Simulation summary

rev-vdW-DF2 run on subsurface interstitial F under the Ni/Si-terminated NiSi(111) surface, axes b < a < c, the most weakly bound atom of an adsorbed layer of 10.4 F atoms/nm² (8 per cell), with the others left on the surface, most stable site 2.15 to 4.3 Å deep (remark: a host atom moved far off its site) finished: vibrational frequency of F in the fixed host (lowest of three modes) = 170 cm⁻¹, vibrational frequency of F in the fixed host (middle of three modes) = 247 cm⁻¹, vibrational frequency of F in the fixed host (highest of three modes) = 364 cm⁻¹
rev-vdW-DF2 run on atomic F on the Mo(110) surface, 1.8 F atoms/nm², most stable site finished: vibrational frequency of F in the fixed host (lowest of three modes) = 173 cm⁻¹, vibrational frequency of F in the fixed host (middle of three modes) = 208 cm⁻¹, vibrational frequency of F in the fixed host (highest of three modes) = 355 cm⁻¹
r2SCAN run on additional F atom in a-Mo2C, in one cell, at the most stable site, with nearby atoms Mo 2.22, Mo 2.23, Mo 2.23, Mo 2.26 Å away (remark: a most stable site has a host atom moved to another place, and a lower one may have been missed; a learned potential made the glass) finished: vibrational frequency of F in the fixed host (lowest of three modes) = 269 cm⁻¹, vibrational frequency of F in the fixed host (middle of three modes) = 294 cm⁻¹, vibrational frequency of F in the fixed host (highest of three modes) = 298 cm⁻¹
rev-vdW-DF2 run on interstitial fluorine impurity just beneath the (111) face of rhodium, 1.8 F atoms/nm², most stable site 2.15 to 4.3 Å deep (remark: metastable, as a structure with a displaced host atom lies lower) finished: vibrational frequency of F in the fixed host (lowest of three modes) = 398 cm⁻¹, vibrational frequency of F in the fixed host (middle of three modes) = 398 cm⁻¹, vibrational frequency of F in the fixed host (highest of three modes) = 486 cm⁻¹